Compound & System & Theory & Remark & Result \\
\hline
InGaZnO4 (amorphous) & In atom (bonded to 6 O; 3.71 Å from the defect) at an O vacancy holding one H (charge +1; as H on metal; the missing O was bonded to 3 In and 1 Ga; nearest metals Ga at 1.9 Å, In at 2.2 Å, In at 2.4 Å, In at 2.6 Å and Ga at 3.6 Å) & r²SCAN & such values missed their lab check, which had only other elements; a learned potential made the glass & quadrupole coupling C_Q of ¹¹⁵In 165 MHz; field-gradient asymmetry η 0.34 \\
amorphous oxide with a metal composition of In:Ga:Zn = 2:1:1 & In atom (bonded to 6 O at 2.11 to 2.30 Å), defect-free, quenched sample 4 & HSE06 on r²SCAN geometries & such values missed their lab check, which had only other elements; a learned potential made the glass & quadrupole coupling C_Q of ¹¹⁵In 178 MHz \\
amorphous indium gallium oxide with an atomic In:Ga ratio of 3:1 & In atom (bonded to 5 O; 3.69 Å from the defect) at an O vacancy (charge +2; the missing O was bonded to 2 In and 2 Ga; nearest metals In at 2.2 Å, Ga at 2.4 Å, In at 2.5 Å, Ga at 2.6 Å and Ga at 3.4 Å) & HSE06 on r²SCAN geometries & such values missed their lab check, which had only other elements; a learned potential made the glass; includes a lasting rearrangement of the glass; the sign means little, as η is near 1 & quadrupole coupling C_Q of ¹¹⁵In 193 MHz \\
amorphous oxide with a metal composition of In:Ga:Zn = 10:1:1 & In atom (with a share of the trapped electrons; neighbours O at 2.08, 2.11 and 2.17 Å; nearest metal In at 2.69 Å; 2.64 Å from the defect) at an O vacancy holding one H (charge -1; as H on metal; the missing O was bonded to 3 In; nearest metals In at 2.1 Å, In at 2.2 Å, In at 2.3 Å, In at 2.6 Å and In at 3.6 Å) & HSE06 on r²SCAN geometries & such values missed their lab check, which had only other elements; a learned potential made the glass; it may ionize in a larger cell; metals trap two of the electrons, and in HSE06 such forms are almost never as stable as charge +1 & quadrupole coupling C_Q of ¹¹⁵In 102 MHz; field-gradient asymmetry η 0.46 \\